DFT results

[LAK with a full core hole on r2SCAN geometries] InGaZnO₄ (amorphous, low density, 4.75 g/cm³), O atom (of a hydroxyl; neighbours Ga at 1.87 Å (which has 4 O), Ga at 1.90 Å (4 O); H at 1.000 Å; 1.0 Å from the defect) at interstitial H (charge +1; as a hydroxyl; nearest metals Ga at 2.5 Å, Ga at 2.5 Å, Zn at 2.6 Å, In at 2.9 Å and In at 3.2 Å) (remark: such values missed their lab check; a learned potential made the glass; the structure isn't a minimum in HSE06): shift of the onset of the O K-edge absorption (relative to the same atom without the defect) = 2.02 eV, shift of the centroid of the O K-edge absorption (relative to the same atom without the defect) = 1.34 eV